DFT results

Experiment gives AgBiTe2 (room-temperature phase, hexagonal) a density of 8.3 g/cm³ (298 K, not thermodynamically stable, X-ray). Calculations on AgBiTe2 (silver bismuth telluride) (P3m1) (NM calculation) with r²SCAN+rVV10 yield a density of 7.32 g/cm³ and a cohesive energy of 2.85 eV/atom.
Calculations on LiRh2Ga (Fm-3m) with r²SCAN yield a density of 9.18 g/cm³, a cohesive energy of 4.38 eV/atom and a states at Fermi level of 0.52 per eV per atom.
Calculations on Hg2TlRbBr6 (P21/m) with r²SCAN+rVV10 yield a density of 5.99 g/cm³, an energy above competing phases of 22 meV/atom and a cohesive energy of 2.28 eV/atom.
Calculations on Be4In3Al5S16 (Pm) with r²SCAN yield a density of 3.37 g/cm³, an energy above competing phases of 24 meV/atom and a cohesive energy of 4.22 eV/atom.
With r²SCAN, we obtain for AlRe2 (I4/mmm) a density of 15.57 g/cm³, a cohesive energy of 6.53 eV/atom and a states at Fermi level of 0.46 per eV per atom.
With r²SCAN, we obtain for GaReV4C4 (P-6m2) a density of 8.18 g/cm³, an energy above competing phases of 32 meV/atom, a cohesive energy of 6.43 eV/atom and a states at Fermi level of 0.46 per eV per atom.
With r²SCAN, we obtain for AlTc4Si3 (I4/mmm) a density of 8.02 g/cm³, a cohesive energy of 5.73 eV/atom and a states at Fermi level of 0.726 per eV per atom.
Experimentally, NbCoSb (F-43m) has a density of 8.866 g/cm³ (half-Heusler, polycrystal, from lattice constant, hot pressed at 1100 C, X-ray density). Calculations on half-Heusler NbCoSb (F-43m) with GGA-PBE yield a density of 8.53 g/cm³, an energy above competing phases of 27 meV/atom, a cohesive energy of 5.11 eV/atom and a states at Fermi level of 1.48 per eV per atom.
With r²SCAN, we obtain for SnLi4O4 (C2/m) a density of 3.74 g/cm³, an energy above competing phases of 33 meV/atom and a cohesive energy of 4.34 eV/atom.
With r²SCAN+D4, we obtain for H2IBrO2 (P1) a density of 3.22 g/cm³ and an energy above competing phases of 303 meV/atom.
Calculations on MnBeF4 (I-42m) with r²SCAN+U yield a density of 3.72 g/cm³.
Calculations on Tl2SiB2O6 (R-3m) with r²SCAN yield a density of 6.21 g/cm³, an energy above competing phases of 130 meV/atom and a cohesive energy of 5.62 eV/atom.
With r²SCAN+rVV10, we obtain for ordered Ac2Te2.5S0.5 (P21/m) a density of 7.34 g/cm³, an energy above competing phases of 18 meV/atom and a cohesive energy of 5.11 eV/atom.
With GGA-PBE, we obtain for VMnCuO4 (Cmcm) a density of 4.76 g/cm³, an energy above competing phases of 87 meV/atom and a cohesive energy of 5.29 eV/atom.
With r²SCAN, we obtain for OsNaAsO6 (P312) a density of 5.72 g/cm³ and a cohesive energy of 4.56 eV/atom.
Calculations on GeSi2H (P-3m1) with r²SCAN+rVV10 yield a density of 2.91 g/cm³, an energy above competing phases of 44 meV/atom and a cohesive energy of 3.96 eV/atom.
With r²SCAN, we obtain for Ni2Co10Mn3Sc3 (Cm) a density of 7.18 g/cm³, a cohesive energy of 4.61 eV/atom and a states at Fermi level of 0.718 per eV per atom.
With GGA-PBE, we obtain for L12 ScPd3 (Pm-3m) a density of 9.40 g/cm³, an energy above competing phases of -321 meV/atom, a cohesive energy of 4.66 eV/atom and a states at Fermi level of 0.67 per eV per atom.
Calculations on NiGeO3 (R3c) with r²SCAN+U yield a density of 6.30 g/cm³ and an energy above competing phases of 85 meV/atom.
Calculations on Mn5Na6Se8 (C2) with r²SCAN yield a density of 3.62 g/cm³ and a cohesive energy of 3.35 eV/atom.
Calculations on SnNiMn2 (F-43m) with r²SCAN+rVV10 yield a density of 8.16 g/cm³, an energy above competing phases of 46 meV/atom, a cohesive energy of 3.96 eV/atom and a states at Fermi level of 0.57 per eV per atom.
With r²SCAN+rVV10, we obtain for CoMnSe2 (Pmc21) a density of 4.96 g/cm³ and a cohesive energy of 4.03 eV/atom.
Calculations on GaLi (P63/mmc) with r²SCAN yield a density of 4.15 g/cm³, a cohesive energy of 2.46 eV/atom and a states at Fermi level of 0.15 per eV per atom.
With r²SCAN, we obtain for Cs2ZrF6 (cesium hexafluorozirconate) (Fm-3m) a density of 3.97 g/cm³ and a cohesive energy of 5.03 eV/atom.